First-principles data

With B3LYP-D4/C-PCM with 12 explicit outer waters, we obtain for [Ba(H₂O)₉]2+ in water (tricapped trigonal prismatic, singlet) an average Ba–Ow bond distance of 2.896 Å, an average number of hydrogen bonds donated to outer-sphere water molecules of 16 and a mean number of HOH···solute hydrogen bonds from the outer waters of 6.5.